Simulation summary

## CsTaBr3 (space group P63/mmc), cell parameters taken from CsTaCl3
mBEEF results
remark: doubtful: the k-mesh, or the interpolation on it, may be too coarse
density of states within about 0.2 eV of the Fermi energy: 0.304 states/eV per atom

## Hf2FeCoNi2GaAl (space group Pmm2), cell parameters taken from Ti2FeCoNi2GaAl
DFT (r2SCAN) results
density of states within about 0.2 eV of the Fermi energy: 0.336 states/eV per atom
maximum spin magnetic moment on a single atom: 1.241 Bohr magnetons

## Ag2CuIn2 (space group C2/m), +3% biaxial strain parallel to (010), zero out-of-plane strain
DFT (PBEsol) results
density of states within about 0.2 eV of the Fermi energy: 0.315 states/eV per atom
total energy per atom referenced to zero strain: 17.35 meV atom⁻¹
mean in-plane stress σ∥ (positive = tensile): 4.791 GPa

## SrMnZnP (space group P4/nmm)
r²SCAN+rVV10 results
density of states within about 0.2 eV of the Fermi energy: 0.560 states/eV per atom
spin polarization P close to the Fermi level: -22.91 %
maximum spin magnetic moment on a single atom: 2.212 Bohr magnetons

## SrPbH6 (space group R-3)
DFT (r2SCAN) results
density of states within about 0.2 eV of the Fermi energy: 0.059 states/eV per atom
G_VRH: 19.73 GPa
VRH-averaged elastic modulus E: 48.84 GPa
elastic stiffness constant C11: 60.78 GPa
elastic stiffness constant C12: 10.79 GPa
elastic stiffness constant C13: 8.32 GPa

## MoCu (space group Pmma), cell parameters taken from MoIr
DFT (LDA) results
density of states within about 0.2 eV of the Fermi energy: 0.750 states/eV per atom
⟨vF⟩: 3.884 10⁵ m/s

## La2Pd4P3 (space group I-4m2)
DFT (r2SCAN) results
density of states within about 0.2 eV of the Fermi energy: 0.223 states/eV per atom
G_VRH: 50.48 GPa
VRH-averaged elastic modulus E: 133.8 GPa
elastic stiffness constant C11: 210.5 GPa
elastic stiffness constant C12: 82.18 GPa
elastic stiffness constant C13: 86.66 GPa

## PdS2 (space group Pnnm), +3.6% biaxial strain in the (100) plane
WC results
density of states within about 0.2 eV of the Fermi energy: 0.549 states/eV per atom

## Hf6CuTe2 (space group P-62m)
SG4 results
density of states within about 0.2 eV of the Fermi energy: 0.471 states/eV per atom

## Sc4MgZnGa2 (space group P4/mmm)
DFT (LDA) results
density of states within about 0.2 eV of the Fermi energy: 0.741 states/eV per atom

## Mo4Ag3 (space group Fmmm)
hybrid DFT (HSE06) results
density of states within about 0.2 eV of the Fermi energy: 0.618 states/eV per atom

## WRuCoSi3 (space group Pmm2)
MS2 results
density of states within about 0.2 eV of the Fermi energy: 0.415 states/eV per atom

## NbIr2Al3 (space group P4/mmm), on the lattice of NbNi2Al3
DFT (r2SCAN) results
density of states within about 0.2 eV of the Fermi energy: 0.201 states/eV per atom
G_VRH: 151.1 GPa
VRH-averaged elastic modulus E: 386.9 GPa
elastic stiffness constant C11: 545.3 GPa
elastic stiffness constant C12: 170.2 GPa
elastic stiffness constant C13: 213.5 GPa

## FeNiF6 (space group R-3), at 8 GPa
DFT (PBEsol) results
density of states within about 0.2 eV of the Fermi energy: 0.300 states/eV per atom
spin polarization P close to the Fermi level: 58.42 %
maximum spin magnetic moment on a single atom: 3.473 Bohr magnetons

## Zr4Cu (space group C2/m)
vdW-DF-cx results
density of states within about 0.2 eV of the Fermi energy: 1.078 states/eV per atom

## MgZnSn (space group P63/mmc)
DFT (PBEsol) results
density of states within about 0.2 eV of the Fermi energy: 0.347 states/eV per atom
G_VRH: 5.47 GPa
VRH-averaged elastic modulus E: 15.90 GPa
elastic stiffness constant C11: 68.75 GPa
elastic stiffness constant C12: 65.58 GPa
elastic stiffness constant C13: 40.48 GPa

## MnP-type palladium monosilicide, +0.75% [010] uniaxial strain
optB88-vdW results
density of states within about 0.2 eV of the Fermi energy: 0.240 states/eV per atom

## Mg4Rh2PtAu (space group R-3m), -0.5% (0001) biaxial strain
DFT (r2SCAN) results
density of states within about 0.2 eV of the Fermi energy: 0.153 states/eV per atom
total energy per atom referenced to zero strain: 0.695 meV atom⁻¹
mean in-plane stress σ∥ (positive = tensile): -1.393 GPa

## YCoIn5 (space group P4/mmm)
WC results
density of states within about 0.2 eV of the Fermi energy: 0.363 states/eV per atom

## Al2CoSn (space group P63/mmc)
DFT (PBEsol) results
density of states within about 0.2 eV of the Fermi energy: 0.537 states/eV per atom

## Rh8CuNi (space group P4/mmm), at 4 GPa
DFT (PBEsol) results
density of states within about 0.2 eV of the Fermi energy: 1.336 states/eV per atom

## Ba2SrScO6 (space group Fm-3m), at 4 GPa
r²SCAN+rVV10 results
density of states within about 0.2 eV of the Fermi energy: 1.474 states/eV per atom

## Co2CuIn4 (space group C2/m)
hybrid DFT (HSE06) results
density of states within about 0.2 eV of the Fermi energy: 0.329 states/eV per atom
spin polarization P close to the Fermi level: -18.05 %
maximum spin magnetic moment on a single atom: 1.834 Bohr magnetons

## HfZr4N5 (space group I4/mmm), +2.4% biaxial strain in the (001) plane, other dimensions held
DFT (r2SCAN) results
density of states within about 0.2 eV of the Fermi energy: 0.342 states/eV per atom
total energy per atom referenced to zero strain: 25.89 meV atom⁻¹
mean in-plane stress σ∥ (positive = tensile): 13.81 GPa

## Y2ZnSb4 (space group P-4m2)
DFT (PBEsol) results
density of states within about 0.2 eV of the Fermi energy: 0.338 states/eV per atom

## Mo2CrPdN (space group P4/mmm)
DFT (LDA) results
density of states within about 0.2 eV of the Fermi energy: 0.969 states/eV per atom
maximum spin magnetic moment on a single atom: 0.000 Bohr magnetons

## TiPt2Al5 (space group P2/m)
DFT (PBEsol) results
density of states within about 0.2 eV of the Fermi energy: 0.558 states/eV per atom
G_VRH: 52.81 GPa
VRH-averaged elastic modulus E: 141.4 GPa
ν_VRH: 0.339
vL (polycrystal): 5.229 km s⁻¹
aggregate shear-wave velocity VS: 2.580 km s⁻¹

## Zr4TiSe5 (space group C2/m)
LAK results
density of states within about 0.2 eV of the Fermi energy: 0.495 states/eV per atom

## NbGeO4 (space group I-4)
hybrid DFT (HSE06) results
density of states within about 0.2 eV of the Fermi energy: 0.388 states/eV per atom

## PdNiSi2 (space group P4mm)
DFT (PBEsol) results
density of states within about 0.2 eV of the Fermi energy: 0.285 states/eV per atom
⟨vF⟩: 6.241 10⁵ m/s

## V2Pt3 (space group Immm), +3% biaxial strain in the (100) plane, other dimensions held
AM05 results
density of states within about 0.2 eV of the Fermi energy: 0.878 states/eV per atom

## Hf4TiPt3 (space group Cmmm), cell parameters taken from Ta4TiPt3
DFT (PBEsol) results
density of states within about 0.2 eV of the Fermi energy: 0.843 states/eV per atom